Simulation summary

[DFT (r2SCAN)] (V_N + H) near the interface of polar-oriented GaN with overlying Si3N4, 1.2 Å into the amorphous Si3N4 from interface 1, the Ga face, (0001), of GaN against Si3N4 (remark: one site in one model; the passivant doesn't stay bonded at the defect; this method missed its lab check): N-H bond length (charge state +2) = 1.048 Å, harmonic N-H stretch wavenumber (charge state +2) = 2932 cm-1, anharmonic N-H stretch wavenumber (charge state +2) = 2615 cm-1, harmonic N-D stretch wavenumber (charge state +2) = 2142 cm-1, anharmonic N-D stretch wavenumber (charge state +2) = 1977 cm-1